FrRb2Br3 in P-3m1, (10-10) surface, 17.1 Å film
functional: HSE
surface energy: 0.27 J/m²

orthorhombic TiRuSi(010) slab in Pnma, #62, film thickness 7.9 Å
functional: GGA-PBEsol
surface energy: 2.74 J/m²

monoclinic ordered Zr₀.₅Ti₀.₅MoC₂(010) slab in C2/m, #12, film thickness 4.6 Å
functional: r²SCAN
remark: doubtful: it includes the strain energy of another functional's geometry
surface energy: 3.03 J/m²

hexagonal MgZr₆Bi₂(101̄0) slab in P6̄2m, #189, film thickness 20.2 Å
functional: SevenNet-0 (machine-learned potential)
surface energy: 1.01 J/m²

orthorhombic Ta₅NbW₆(001) slab in Immm, #71, film thickness 20.4 Å
functional: GGA-PBEsol
surface energy: 3.16 J/m²

hexagonal Fe₆Ge₂P(101̄0) slab in P6̄2m, #189, film thickness 5.5 Å
functional: HSE
remark: doubtful: it includes the strain energy of another functional's geometry
surface energy: 1.19 J/m²

cubic Mn₂IrAl(110) slab in F4̄3m, #216, film thickness 8.3 Å
functional: GGA-PBEsol
remark: doubtful
surface energy: 2.73 J/m²

trigonal RaCa₂As₂(112̄0) slab in P3̄m1, #164, film thickness 12.2 Å
functional: r²SCAN
surface energy: 0.73 J/m²

monoclinic Hf₆C₃N₂O(100) slab in C2/m, #12, film thickness 6.8 Å
functional: HSE
remark: doubtful: it includes the strain energy of another functional's geometry
surface energy: 2.03 J/m²

orthorhombic V₂FePt₃(010) slab in Cmmm, #65, film thickness 5.7 Å
functional: r²SCAN
remark: not the ground state
surface energy: 2.68 J/m²

orthorhombic Ti₂ZnO(001) slab in Cmcm, #63, film thickness 10.3 Å
functional: GGA-PBEsol
surface energy: 1.54 J/m²

cubic CmPd₃(111) slab in Pm3̄m, #221, film thickness 4.7 Å
functional: GGA-PBEsol
remark: not the ground state
surface energy: 1.44 J/m²

cubic ZrAuIn(110) slab in F4̄3m, #216, film thickness 11.3 Å
functional: r2SCAN+SOC
remark: doubtful: it includes the strain energy of another functional's geometry
surface energy: 1.80 J/m²

W5Mo3 in P4/mmm, (110) surface, 4.4 Å film
functional: HSE
remark: doubtful: it includes the strain energy of another functional's geometry
surface energy: 3.38 J/m²

trigonal Al₂WO₆(112̄0) slab in P3̄1m, #162, film thickness 7.2 Å
functional: GGA-PBEsol
remark: doubtful: the cell's symmetry or starting geometry may have kept it from a lower structure
surface energy: 1.52 J/m²

monoclinic In₅Sn₆(110) slab in C2/m, #12, film thickness 10.8 Å
functional: SOGGA
remark: doubtful: it includes the strain energy of another functional's geometry
surface energy: 0.47 J/m²

ZnBi2O4 in C2/m, (010) surface, 6.8 Å film
functional: BEEF-vdW
remark: doubtful: it includes the strain energy of another functional's geometry
surface energy: 0.54 J/m²

RhNi3 in I4/mmm, (100) surface, 3.5 Å film
functional: HSEsol
remark: doubtful: it includes the strain energy of another functional's geometry
surface energy: 2.10 J/m²

tetragonal ordered TiTa₀.₅Nb₀.₅C₂(110) slab in P4mm, #99, film thickness 6.6 Å
functional: GGA-PBEsol
surface energy: 1.76 J/m²

Ga4AlN3P2 in C2, (100) surface, 15.4 Å film
functional: PET-OMat-S (machine-learned potential)
surface energy: 1.74 J/m²

rutile VO2 in P42/mnm, (001) surface, 4.2 Å film
functional: GGA-PBEsol
surface energy: 1.65 J/m²

rhombohedral MnPtF₆(101̄0) slab in R3̄, #148, film thickness 4.5 Å
functional: r²SCAN
remark: not the ground state
surface energy: 0.39 J/m²

tetragonal PtIn₅(100) slab in I4/mcm, #140, film thickness 3.5 Å
functional: PET-MAD-S 1.6 (machine-learned potential)
surface energy: 0.66 J/m²

monoclinic ordered InGa₀.₅Al₀.₅Se₃(001) slab in C2/c, #15, film thickness 7.9 Å
functional: LDA
remark: doubtful: it includes the strain energy of another functional's geometry
surface energy: 0.48 J/m²